{"formula": "amorphous-phase InGaZnO4", "case": "O atom (bonded to 1 In, 1 Ga and 1 Zn; 3.26 Å from the defect) at an O vacancy (charge +2; the missing O was bonded to 1 In and 3 Zn; nearest metals Zn at 2.0 Å, In at 2.2 Å, Zn at 2.4 Å, Zn at 2.7 Å and Zn at 3.3 Å)", "xc": "LAK on r2SCAN geometries", "remark": "such values missed their lab check; a learned potential made the glass; includes a lasting rearrangement of the glass; the sign means little, as η is near 1", "quadrupole coupling C_Q of ¹⁷O [MHz]": -2.86}